Calculated properties

## Ge₀.₇₅Sn₀.₂₅Se (Pnma), random alloy
HSE results
energy of the lowest conduction band near the k-point (0, 0.32, 0) above the valence-band top: 1.36 eV
energy of the lowest conduction band near the k-point (0, 0, 0.16) above the valence-band top: 1.46 eV
energy of the lowest conduction band near the k-point (0, 0.43, 0.1) above the valence-band top: 1.47 eV
energy of the lowest conduction band near the k-point (0, 0.31, 0.23) above the valence-band top: 1.48 eV
energy of the lowest conduction band near the k-point (0, 0.22, 0) above the valence-band top: 1.69 eV